Formula & Space group & System & Method & Remark & Result \\
\hline
the gas-phase reaction In(OiPr)3 + H2S → In(OiPr)2(SH) + iPrOH & - & - & transition-state theory on ωB97M(2)//PBE0-D3(BJ) & not checked against measurements; the reactants first form a complex; the barrier from the reactants' complex may be much higher & log10(k′/s⁻¹), with k′ the pseudo-first-order rate constant at 100 Pa co-reactant and 200 °C 6.4; log10(k′/s⁻¹), with k′ the pseudo-first-order rate constant at 100 Pa co-reactant and 300 °C 5.6; log10(k′/s⁻¹), with k′ the pseudo-first-order rate constant at 100 Pa co-reactant and 400 °C 5.1 \\
gas-phase dissociative ionization e⁻ + MoMe(CO)2 → MoMe(CO)⁺ + CO + 2 e⁻ & - & - & CCSD(T)//ωB97X-D3(BJ) & not checked against measurements; some of this molecule's thresholds have a large triples correction & thermodynamic threshold (T = 0 K) 8.57 eV \\
bare Cu(111) surface & - & RuO4 adsorbed on a full inhibitor layer of (dimethylamino)dimethyl(octyl)silane (bound by SiMe2(nOct)(NMe2) → SiC12H28N* + ½ H2; 1.3 per nm²), 1.48 nm² surface unit cell & r2SCAN+rVV10 & - & shortest distance from the molecule's O to the surface's Cu 1.97 Å; precursor Ru height above the top non-hydrogen atom of the undisturbed layer -4.0 Å; Bader net charge of the adsorbate -2.16 e \\
wet-etch step in which aqueous F⁻ breaks the Ge-H bond of the germanium model cluster GeH2(GeH3)-H & - & 3 additional explicit water molecules, 1 M etchant, direct pathway without adduct formation & PBE0-D3(BJ)/SMD//B3LYP-D4 & this method missed its lab check; the change with temperature is unreliable; ωB97M-V's barriers for Ge and SiGe are far above those from measured etch rates & lg(k/s⁻¹) per bond from Eyring theory at 80 °C and c(etchant) = 1 mol/L -13.3 \\
β-Si3N4(0001) with surface densities of 6.0 nm⁻² for NH2 and 6.0 nm⁻² for NH & - & band of the Si-N stretch of NH2 bonded to Si (mixed with the motion of the slab's own bonds; one mode per cell) at the reacting site after the step N-H* + SiMe2(NMe2)2 → N-SiMe(NMe2)2* + CH4, 1.5 nm² supercell & rev-vdW-DF2 & such values missed their lab check in r2SCAN+rVV10; the product may have lower forms & harmonic wavenumber 824 cm^-1 \\
amorphous Si28B6P4O75 (BPSG, 3 B : 2 P : 14 Si) & - & reaction P-O + NH3 → P-NH2 + H-O of one molecule with one P-O bond, at one 1.58 Å bond picked for a low transition state and for a low product, with the attacked P bonded to 4 O, and the leaving O to 1 P and 1 Si at an angle of 122° to the bond, before the molecule comes & r2SCAN+rVV10 & the glass is a bond-switching model & QTAIM charge of the attacked P center 3.74 e; partial charge (Bader) on the leaving O -1.59 e \\
anatase TiO2(101) fluorinated to 10.3 F per nm² & - & reaction Ti* + 4 F* + 4 Hacac(g) → Ti vacancy + Ti(acac)4(g) + 4 HF(g) at a top Ti atom (originally bonded to 4 O and 2 F), surface unit cell of 1.16 nm² & ωB97M-V//r2SCAN+rVV10 & r2SCAN+rVV10 missed its lab check on which materials etch & net reaction energy per atom removed 4.97 eV \\
fluorite-type niobium dihydride & - & DFT-r2SCAN optimised crystal structure & r2SCAN with spin–orbit coupling & - & specific Sharvin conductance, (001) plane 0.940 ×10¹⁵ S/m²; specific Sharvin conductance, (110) plane 0.909 ×10¹⁵ S/m²; specific Sharvin conductance, (111) plane 0.898 ×10¹⁵ S/m² \\
cubic boron arsenide & - & arsenic antisite on the boron site, charge-state-specific ground-state geometry & r²SCAN & not checked against measurements & (1+/0) donor level above the valence band 0.91 eV; pressure derivative of the (+1/0) level position above the valence-band maximum 1 meV/GPa; ∂(E_CBM − ε(+1/0))/∂P -8 meV/GPa \\
gas-phase ion-pair formation e⁻ + Co(CO)2(NO)(CNMe) → Co(CO)(NO)(CNMe)⁻ + CO⁺ + e⁻ & - & CNMe: methyl isocyanide & ωB97M-V//ωB97X-D3(BJ) & not checked against measurements; the double hybrid and the other functionals disagree; spin-contaminated & thermodynamic threshold (T = 0 K) 14.39 eV \\
diamond cubic Si & Fd-3m & B on Si's site next to interstitial Mn, charge 0, spin 2, about Cs symmetry, nucleus: Si with 4 Si at 2.35 to 2.46 Å and 1 Mn at 2.46 Å, 2.46 Å from the atom with the most spin, mean of 2 alike & PBEsol on HSE06 geometries & - & local spin population from Voronoi analysis 0.103 electrons \\
aqueous cleavage of the Sn-O bond of Sn(CH3)(OH)2-OSn(OH)2CH3 (a cluster model of a tin-oxo resist) by HF2⁻ with NH4⁺ & - & with 3 extra waters treated explicitly, 1 mol L⁻¹ preassembled etchant, metal first coordinates the incoming group & ωB97M-V/SMD//B3LYP-D4 & this method missed its lab check; includes the metal's uptake of water; the metal may hold too few waters; forms with a further bridge, which can be much lower, were left out & Gibbs free energy of the third intermediate (bond intact, new non-water ligand on the metal) relative to the separated reactants at 25 °C -44.9 kJ/mol; G_rel of the 4th TS (Sn–O bond-breaking step, 25 °C, separated reactants as reference) -24.4 kJ/mol; free energy of the product complex with respect to the isolated reactants at 25 °C -38.9 kJ/mol \\